Calculated properties

We ran r2SCAN+U+rVV10 on SnVCl6 (P-31c) and found that its V$_{zz}$(Cl) is 15.1 ×10²¹ V/m², its asymmetry parameter of the electric field gradient at Cl is 0.73, its size of the Cl NMR quadrupolar coupling C$_{Q}$ is 29.8 MHz and its position of the highest-frequency peak in the chlorine NQR spectrum is 16.2 MHz.

We ran DFT (r2SCAN) on ZnMg$_{2}$BaSi (I4mm) and found that its V$_{zz}$(Ba) is 8.87 ×10²¹ V/m², its asymmetry parameter of the electric field gradient at Ba is 0.00, its size of the Ba NMR quadrupolar coupling C$_{Q}$ is 50.6 MHz, its position of the highest-frequency peak in the barium NQR spectrum is 25.3 MHz, its V$_{zz}$(Mg) is 1.00 ×10²¹ V/m² and its asymmetry parameter of the electric field gradient at Mg is 0.29.

We ran DFT (r2SCAN) on Ag(AsF6)F (Imma) and found that its V$_{zz}$(Ag) is 17.9 ×10²¹ V/m², its asymmetry parameter of the electric field gradient at Ag is 0.10, its V$_{zz}$(As) is -7.08 ×10²¹ V/m², its asymmetry parameter of the electric field gradient at As is 0.10, its size of the As NMR quadrupolar coupling C$_{Q}$ is 53.2 MHz and its position of the highest-frequency peak in the arsenic NQR spectrum is 26.6 MHz.

When BaTaF7 (P21/m) is calculated with DFT (r2SCAN), the V$_{zz}$(Ba) is 3.22 ×10²¹ V/m², the asymmetry parameter of the electric field gradient at Ba is 0.81, the size of the Ba NMR quadrupolar coupling C$_{Q}$ is 18.4 MHz, the position of the highest-frequency peak in the barium NQR spectrum is 10.2 MHz, the V$_{zz}$(Ta) is -8.23 ×10²¹ V/m² and the asymmetry parameter of the electric field gradient at Ta is 0.26.